DFT results

| Formula | Symmetry | System | Functional | Remark | Result |
|---|---|---|---|---|---|
| hcp elemental silver | - | (10-10)-plane biaxial strain: +2.4% | DFT-PBEsol | - | wavenumber of the lowest-lying optical phonon at the Brillouin zone centre (negative if imaginary) 58.92 cm-1 |
| Mg2In2O5 | C2/m | - | DFT-PBE | doubtful | mh* (harmonic average over directions) 1.595 m_0 |
| Cd₃SeTe₂ | Cm | Cm chemical order, 44% hetero-pairs | PW91 | doubtful: it includes the strain energy of another functional's geometry | ΔE relative to the Cm ordered structure (39% unlike pairs) 2.992 meV/atom |
| Sn₂GeTe₃ | P-3m1 | - | MACE-MPA-0 (machine-learned potential) | - | formation energy from the elements -0.24 eV atom⁻¹ |